Simulation summary

Calculations on the Fᵢ× defect in BeRbCl₃ in Cmc2₁, orthorhombic (30-atom cell) with LAK yield a M_tot per cell of 1 Bohr magnetons and a largest local spin magnetic moment μ_spin of 0.416 Bohr magnetons.

Calculations on GaFe₆Si in P4/mmm, tetragonal with SOGGA11 yield a near-Fermi-level density of states (DOS, window half-width ≈ 0.4 eV) of 1.128 states/eV per atom, a spin polarization ratio near the Fermi energy of 12.78 % and a largest local spin magnetic moment μ_spin of 2.438 Bohr magnetons.

With PET-MAD-S 1.6 (machine-learned potential), we obtain for the Pb_{Sn} defect in SnZrHf in P4/nmm, tetragonal (1 in 8) a substitution energy E_sub of 0.7 eV.

With vdW-DF3-opt2, we obtain for SnBa₃N (112̄0) in P6₃/mmc, hexagonal (7.6 Å film) a near-Fermi-level density of states (DOS, window half-width ≈ 0.2 eV) of 0.995 states/eV per atom.

With r2SCAN, we obtain for a neutral Br vacancy in Sr2SbBr in R-3m (28-atom cell) a largest local spin magnetic moment μ_spin of 0.014 Bohr magnetons.

With PET-OMat-S (machine-learned potential), we obtain for a neutral Si-on-S antisite in V2SiN2S2 in P-6m2 (28-atom cell, from the pure elements) a defect formation enthalpy ΔH_f of 2.4 eV.

Calculations on a vanadium-for-titanium substitution (site 2 of 2) in Ni3Ti-type Pt₃Ti (1 in 8) with SevenNet-0 (machine-learned potential) yield a substitution energy E_sub of 1.7 eV.

Calculations on the In_{Zr}× defect in InZrSb₂ in Amm2, orthorhombic (24-atom cell) with r2SCAN yield an average outward displacement of the defect's nearest neighbors of 0.061 Å and a largest displacement of a host atom of 0.253 Å.